| crystal | symmetry | case | theory | result |
|---|---|---|---|---|
| Cs3RbAu2P2 | Pm | - | r²SCAN | cell parameter a 6.510 angstrom; lattice constant b 6.647 angstrom; unit-cell parameter c 6.739 angstrom; calculated density 5.684 g/cm^3; avg. NN distance r_NN 3.007 angstrom; β angle of the conventional unit cell 109.7 ° |
| Ir2CuAl4 | R-3m | +2.25% shear, axes [1-100] and [11-20] | HSE06 | mean density of states in a window of roughly ±0.2 eV centred on E_F 0.178 states/eV per atom; ΔE vs. the undeformed cell 2.121 meV atom⁻¹; shearing stress (τ) 2.020 GPa |